Calculated properties

| formula | system | functional | remark | minimum Ge–S interatomic distance in charge state +4 [Å] | off-center distance of the Ge dopant, charge state +4 [Å] | minimum Ge–Zn interatomic distance in charge state +1 [Å] | off-center distance of the Ge dopant, charge state +1 [Å] | minimum Ge–Zn interatomic distance in charge state 0 [Å] | off-center distance of the Ge dopant, charge state 0 [Å] |
|---|---|---|---|---|---|---|---|---|---|
| zinc-blende ZnS | germanium substitutional on sulfur | DD-RSH-CAM | this charge state isn't settled | 2.39 | 1.86 | 2.61 | 0.02 | 2.39 | 0.09 |